Computed values

Calculations on gaseous Sn(SiH3)2 (name: bis(silyl)tin) with ωB97M-V//ωB97X-D3(BJ) yield a spin multiplicity of the ground state of 1. Calculations on the gas-phase dissociation IrCp(OH2)⁻ (in loosely held pieces) → Ir(OH2) + Cp⁻ with ωB97M-V//ωB97X-D3(BJ) (remark: not checked against measurements; includes a large, rough spin-orbit shift; a ground state's spin is unsure) yield an energy change on dissociation at 0 K of 2.30 eV. With B3LYP-D4/C-PCM, we obtain for the fifth transition state in the aqueous cleavage of the Si-N bond of Si(NH2)3-NHSi(NH2)3 (a cluster model of silicon nitride) by HF with H3O⁺ (3 further explicit waters, etchant at 1 mol/L, its parts already together, associative path; at this point: H transfer) a Si–N distance to the leaving group of 1.799 Å and an abs(ν_imag) of 1049 cm-1. Calculations on the initial uptake of MoCl5 with no inhibitor on disordered RuO2 layer on Ru(0001), with 3.8 OH per nm² (a model of ruthenium's native oxide) versus amorphous SiO2 with 4.1 OH per nm² (at 10 Pa precursor) with transition-state theory on r²SCAN+rVV10 (no better than guessing on published processes) (remark: this method missed its lab check on sticking probabilities; first steps on ideal surfaces, not a film's selectivity; one patch of a glass that a learned potential made; the slab has a lower form; this approach missed its lab check on selectivity; uptake on SiO2 may be too low; uptake on oxidised Ru may be too high) yield a log10(rate on oxidised Ru / rate on SiO2) at 250 °C of 1.0 and a log10(rate on oxidised Ru / rate on SiO2) at 400 °C of 1.8. Calculations on the band of the rock of NH2 bonded to Mo (one mode per cell) at the reacting site after the step N-MoCl4* + NH3 → N-MoCl3(NH2)* + HCl (earlier: MoCl5 binds at N-H and loses Cl as HCl; one surface proton had also moved) on β-Si3N4(0001) with surface densities of 6.0 nm⁻² for NH2 and 6.0 nm⁻² for NH (A_cell = 1.5 nm²) with DFT-PBEsol (remark: such values missed their lab check in r2SCAN+rVV10; the product may have lower forms) yield a harmonic normal-mode frequency of 734 cm-1. Calculations on 3L-MoS2 in the AbA/BcB/CaC configuration (stacking sequence read from the bottom up, capital letters denote anions) with rev-vdW-DF2 (remark: not checked against measurements) yield an a (fixed at the monolayer value) of 3.163 Å, an interlayer binding energy per interface of 22.62 meV/Å^2, a change in electrostatic potential from the bottom vacuum to the top vacuum of -126.3 mV and an out-of-plane 2D polarisation (positive upwards) of -1.118 pC/m. Calculations on a Ga vacancy with added 2 H near the interface of amorphous SiO2 on amorphous InGaZnO4 (2.6 Å into the amorphous InGaZnO4 from interface 1) with DFT-r2SCAN (remark: one site in one model; one charge is only metastable; the glass itself may hold the carrier; includes a wider rearrangement of the stack; the same calculation in HSE06 missed its lab check) yield a (+3/+2) charge transition level above the VBM of amorphous InGaZnO4 of -0.05 eV, a (+2/+1) charge transition level above the VBM of amorphous InGaZnO4 of -0.88 eV and a (0/-1) charge transition level above the VBM of amorphous InGaZnO4 of -0.52 eV. With r²SCAN+rVV10, we obtain for the reaction Al-N + H2O → Al-OH + H-N of one molecule with one Al-N bond in amorphous AlN (at one 1.83 Å bond picked as typical, with the attacked Al bonded to 4 N, and the leaving N to 4 Al at angles of 104°, 108° and 114° to the bond) (remark: a learned potential made the glass; the molecule falls apart with no barrier; the attacked bond doesn't fully break) a computed band gap E_g of the simulation cell (Γ point, product) of 2.40 eV. With ωB97M-V//ωB97X-D3(BJ), we obtain for the gas-phase ion-pair formation e⁻ + PCl2(OtBu) → PCl(OtBu)⁺ + Cl⁻ + e⁻ (remark: not checked against measurements) a thermochemical reaction threshold ΔE(0 K) of 6.92 eV. Calculations on a Si atom (bonded to 3 Cl and Si; one of 2 alike) of gaseous hexachlorodisilane (Si2Cl6) (isolated molecule) with RPBE ΔSCF on r²SCAN+rVV10 geometries yield a Si 2p3/2 BE (vs. E_vac, one-point calibration to experiment) of 108.95 eV and a ΔBE(Si 2p3/2) vs. gas-phase SiH4 (reference Si bonded to 4 H) of 1.85 eV. Calculations on a magnesium–boron defect pair (Mg_Si–B_Si) in alpha-quartz silica in P3_221 (charge -2, spin 1/2, about C1 symmetry, nucleus: O with 1 B at 1.45 Å and 1 Si at 1.59 Å, 2.3 Å from the atom with the most spin) with DD-PBE0 on HSE06 geometries yield an isotropic hyperfine interaction with the oxygen-17 nucleus of -19.6 MHz, an A_dip(¹⁷O) (A∥ = A_iso + 2A_dip) of -7.75 MHz, a ¹⁷O NQCC of -6.02 MHz and a Voronoi atomic spin population ρ of 0.039 electrons. With r²SCAN+rVV10, we obtain for AsH3 adsorbed on Si(100)-(2×1), with one H on each dimer atom (coverage 0.85 per nm², intact) a net Bader charge of the adsorbate of 0.00 e and a vacuum-level change caused by the adsorbate of 0.00 eV. Calculations on Fe in place of Ti paired with a vacancy of O at the head-to-tail 90° domain wall on (101) in tetragonal PbTiO3 (charge +1, defect at (0.5, 0.5, 0.5) and (0.5, 0.5, 0) of the non-polar parent's cell, one defect per 89 Å² of wall) with r²SCAN on r²SCAN+rVV10 geometries (remark: not checked against measurements; the periodic cell distorts the wall's potential step; uncorrected for its images' field, which can attract the wall) yield an E_bind (defect–wall, positive when attractive) of 0.273 eV and a magnitude of ΔE between the domains on either side of the wall of 0.138 eV. Calculations on the reaction AlI* + 2 F* → Al vacancy + AlF2I(g) at a top Al atom (originally bonded to 3 O and 3 F) on fluorinated α-Al2O3(0001) with 15.3×10¹⁴ F/cm² (A = 1.37 nm² per surface cell) with r²SCAN+rVV10 (remark: not checked against measurements) yield an etch product desorption energy of 3.25 eV. With r²SCAN with HSE06 band edges, we obtain for tantalum incorporated on the titanium sublattice (Ta_Ti) in anatase titanium dioxide in I4_1/amd (chemical potentials referenced to the elemental phases) (remark: not checked against measurements) a formation energy for E_F in the middle of the band gap of -0.96 eV and a most stable charge state with the Fermi level at midgap of 1 e. Calculations on tricarbonyl(trimethylenemethane)ruthenium adsorbed on a full inhibitor layer of pyrrole (bound by pyrrole → C4H4N* + ½ H2; 3.9 per nm²), less one molecule per cell, on pristine TiN(100) (slab cell with a surface area of 1.78 nm²) with r²SCAN+rVV10 (remark: the inhibitors move aside, over an unknown barrier) yield a d_min(O_molecule–Ti_surface) of 2.27 Å, a height of the precursor's Ru relative to the undisturbed layer's topmost non-H atom of 0.0 Å and a net QTAIM (Bader) charge of the adsorbed species of -0.08 e. With DFT-HSE06, we obtain for Co on Hf's site in monoclinic HfO2 in P21/c (net spin 4 μB at charge +1 and 5 μB at charge 0, in a metastable form at charge +1) (remark: the same atoms are lower as another defect; may be a broken-symmetry spin state) a total mass-weighted distortion ΔQ (+1/0) of 3.21 amu^½ Å and a largest atom displacement on changing charge state, +1/0 of 0.15 Å. With ωB97X-D3(BJ), we obtain for gaseous SiMe3(NHSiMe3) (name: hexamethyldisilazane (HMDS)) a Si–C distance (center to ligand) of 1.873 Å, a Si–N distance (center to ligand) of 1.732 Å, a smallest C-Si-C angle (at the central atom) of 108 degrees, a largest C-Si-C angle (at the central atom) of 110 degrees, a smallest C-Si-N angle (at the central atom) of 108 degrees and a largest C-Si-N angle (at the central atom) of 112 degrees. Calculations on HBr adsorbed on bare β-Mo2N(001) (coverage 0.69 per nm², intact) with rev-vdW-DF2 (remark: the same calculation in r2SCAN+rVV10 missed its lab check; the surface is metastable, as it has a lower form; at best metastable, as a reacted form is lower in r2SCAN+rVV10) yield an energy of adsorption, negative when adsorption is favorable of -0.50 eV. Calculations on rutile TiO2 with 1 In for Ti and 1 Sb for Ti in 8 formula units (lowest arrangement found, stress-free, space group Cm, the ideal rutile cell's axes a ≤ b) with PBEsol on r²SCAN+rVV10 geometries (remark: not checked against measurements) yield a mean Born dynamical charge of indium in the a direction of 3.80 e, a mean Born charge of indium in the b direction of 3.80 e, an average c-axis Born charge of indium of 3.91 e, a mean Born dynamical charge of oxygen in the a direction of -2.75 e, a mean Born charge of oxygen in the b direction of -2.75 e and an average c-axis Born charge of oxygen of -3.24 e. With transition-state theory on optB88-vdW//r²SCAN+rVV10, we obtain for the reaction Hf(NO3)4 → HfN3O10* + NO2* (in which further bonds part too) on clean (001) surface of C54-type TiSi2 (cell footprint 1.57 nm², gas pressure set to 10 Pa) (remark: r2SCAN+rVV10 missed its lab check on sticking probabilities; a lower, reacted state exists; a structure isn't fully relaxed; an upper limit; includes a rearrangement of the surface; its electronic state is in doubt; no saddle was found; other bonds change too; the slab has a lower form) a log10 of the net rate per site in s⁻¹ at 150 °C, ignoring competing reactions of 4.1, a log10 of the net rate per site in s⁻¹ at 250 °C, ignoring competing reactions of 4.0, a log10 of the net rate per site in s⁻¹ at 350 °C, ignoring competing reactions of 4.0 and a log10 of the net rate per site in s⁻¹ at 450 °C, ignoring competing reactions of 4.0. With r²SCAN + Boltzmann transport with a constant mean free path, we obtain for Cr3Si-type Mo3Pt (crystal structure from r2SCAN) (remark: this method missed its lab check; the lattice has imaginary phonons at 295 K in one or more functionals; the bands' parts of the mean Hall coefficient nearly cancel, so unequal scattering could change even its sign) an ordinary Hall effect (OHE) coefficient at 295 K (weak field, negative for electrons) of -0.456 ×10⁻¹⁰ m³/C. With DFT-HSE06, we obtain for Y4Rh9Si5 in R-3m (crystal structure from r2SCAN) a resistivity–mean free path product for transport along a, constant-λ approximation of 33.4 ×10⁻¹⁶ Ω m², a product of bulk resistivity and electron mean free path for current along c, with constant mean free path of 13.2 ×10⁻¹⁶ Ω m² and a ρλ (constant λ, from direction-averaged σ) of 22.1 ×10⁻¹⁶ Ω m². With LAK with a full core hole on r²SCAN geometries, we obtain for an O atom (neighbours In at 2.09 Å (which has 4 O), In at 2.15 Å (5 O), In at 2.21 Å (5 O), In at 2.44 Å (6 O); 1.77 Å from the defect) at an O vacancy (charge +2; the missing O was bonded to 4 In; nearest metals In at 1.7 Å, In at 2.1 Å, In at 2.3 Å, In at 2.5 Å and Zn at 3.2 Å) in non-crystalline In–Ga–Zn oxide with [In]:[Ga]:[Zn] = 5:1:6 (remark: such values missed their lab check; a learned potential made the glass; includes a lasting rearrangement of the glass) an O K-edge absorption onset shift relative to the same atom without the defect of -0.08 eV and a centre-of-gravity shift of the O K-edge absorption spectrum with respect to the same atom in the defect-free cell of -0.16 eV. Calculations on CH3I adsorbed on Si-terminated TiSi(210) (axes b < c < a) with RPBE//rev-vdW-DF2 (remark: the same calculation in rev-vdW-DF2 missed its lab check on binding energies) yield a harmonic-oscillator adsorption free energy at 10 Pa, 200 °C of 0.81 eV, a harmonic-oscillator adsorption free energy at 10 Pa, 300 °C of 1.03 eV and a harmonic-oscillator adsorption free energy at 10 Pa, 400 °C of 1.25 eV. Calculations on the ligand transfer F* + SiHCl(CH3)2 → H* + SiFCl(CH3)2, which hands H to a top In atom (originally bonded to 3 O and 3 F) on fluorinated bixbyite In2O3(111) with 3.4 F/nm² (A = 1.78 nm² per surface cell) with RPBE//r²SCAN+rVV10 (remark: not checked against measurements) yield an initial-state adsorption energy E_ads (negative values indicate binding) of 0.38 eV, a reaction energy ΔE = E(separated products) − E(separated reactants) of 0.04 eV, a reaction energy from the separated reactants to the adsorbed products, before desorption of 0.30 eV and a desorption energy of the product molecule of -0.26 eV. With RPBE, we obtain for Co ad-cluster of 4 atoms on Cu(100) (adsorbed without reacting with the surface) (remark: the same calculation in r2SCAN+rVV10 missed its lab check) an energy of the heaped or upright form less the flat-lying form of 0.81 eV. With B2GP-PLYP-D3(BJ)//ωB97X-D3(BJ), we obtain for electron-impact ion-pair formation from gas-phase SeOBr2 giving SeOBr⁺ and Br⁻ (remark: not checked against measurements) a thermochemical reaction threshold ΔE(0 K) of 7.68 eV. Calculations on interstitial Zn in a-SiN:H with 20 at.% H (defect charge +2, E_F at mid-gap, mean over cells (lowest-energy site in each)) with r²SCAN+rVV10 on r²SCAN geometries (remark: not checked against measurements; the glass is a bond-switching model; the guest binds to a flaw of the glass in some cells) yield a solution energy with bulk zinc as the reference state of 2.10 eV and an E_sol (ref. free Zn atom) of 0.42 eV. Calculations on the reaction Si2H5* + H* → SiH2* + SiH4(g) (elimination from an adsorbed fragment; the group's SiH3 leaves with the other site's H, and its Si atom bonds to that site) at the two atoms of one dimer (Ge-Si2H5 and Ge-H) on otherwise H-terminated Si(001)-(2×1) (lateral cell area of 2.36 nm²) with r²SCAN+rVV10 yield a length of the newly formed Si-Ge bond in the product of 2.34 Å. Calculations on m-phase HfO2 (P21/c) containing yttrium at 6.25% and tantalum at 6.25% of all cations (on a (001) polar-phase template at -2% epitaxial strain, in its own energetically favored orientation, one Hf28Y2Ta2O64 quasirandom configuration) with r²SCAN+rVV10 yield a monoclinic cell angle of 98.0 degrees, a unit-cell volume per cation site of 33.45 Å³ and an average in-plane normal stress, (σ_1 + σ_2)/2, tension positive of -10.0 GPa. With ωB97M-V/SMD//B3LYP-D4 with 12 explicit outer waters, we obtain for the deprotonation of [TiOCl2(H2O)3] to [TiOCl2(OH)(H2O)2]⁻ and H⁺ in aqueous solution (remark: this method missed its lab check; the method's mean absolute error on like measurements is 1.6 log units) a pK_a at 25 °C of 5.2 and a standard reaction free energy ΔG° at 25 °C of 29.8 kJ/mol.